First-principles data

r²SCAN+rVV10 predicts that monolayer NbOI2 in the NbOI2-type structure (subjected to +1% biaxial strain, after structural optimization of a polar input geometry) (remark: not checked against measurements) has a shortest Nb–O interatomic distance for Nb with 6 neighbours of 1.82 angstrom, a max. Nb-O distance (Nb CN = 6) of 2.11 angstrom, a shortest Nb–I interatomic distance for Nb with 6 neighbours of 2.78 angstrom and a max. Nb-I distance (Nb CN = 6) of 2.90 angstrom.